rhombohedral Ca-Y-Mg-Au compound CaY2MgAu4 (space group R-3m) / DFT-r2SCAN / absorption cross section per unit volume of a small sphere in water from 400 to 700 nm 31 μm²/μm³ / absorption cross section per unit volume of a small sphere in water from 700 to 1350 nm 4.0 μm²/μm³
tetragonal La-Y-Mg compound LaYMg2 (space group P4/mmm) / DFT-r2SCAN / absorption cross section per unit volume of a small sphere in water from 400 to 700 nm 19 μm²/μm³ / absorption cross section per unit volume of a small sphere in water from 700 to 1350 nm 4.9 μm²/μm³
Sc3Ni2Rh (space group P4/mmm) / DFT-r2SCAN / absorption cross section per unit volume of a small sphere in water from 400 to 700 nm 21 μm²/μm³ / absorption cross section per unit volume of a small sphere in water from 700 to 1350 nm 7.3 μm²/μm³
tetragonal La-Pd-Cu-Ga compound LaPdCuGa2 (space group P4/nmm) / DFT-r2SCAN / absorption cross section per unit volume of a small sphere in water from 400 to 700 nm 28 μm²/μm³ / absorption cross section per unit volume of a small sphere in water from 700 to 1350 nm 4.9 μm²/μm³
monoclinic Zr-Nb-Al compound Zr6NbAl5 (space group P2/m) / DFT-r2SCAN / absorption cross section per unit volume of a small sphere in water from 400 to 700 nm 13 μm²/μm³ / absorption cross section per unit volume of a small sphere in water from 700 to 1350 nm 4.0 μm²/μm³
orthorhombic Sc-Rh-Ga compound ScRhGa2 (space group Cmcm) / DFT-r2SCAN / absorption cross section per unit volume of a small sphere in water from 400 to 700 nm 18 μm²/μm³ / absorption cross section per unit volume of a small sphere in water from 700 to 1350 nm 6.2 μm²/μm³
Sc4MgIn5 (space group P4/mmm) / DFT-r2SCAN / absorption cross section per unit volume of a small sphere in water from 400 to 700 nm 13 μm²/μm³ / absorption cross section per unit volume of a small sphere in water from 700 to 1350 nm 6.4 μm²/μm³
rhombohedral La-Ni-Ru compound La3Ni7Ru2 (space group R-3m) / DFT-r2SCAN / absorption cross section per unit volume of a small sphere in water from 400 to 700 nm 12 μm²/μm³ / absorption cross section per unit volume of a small sphere in water from 700 to 1350 nm 3.2 μm²/μm³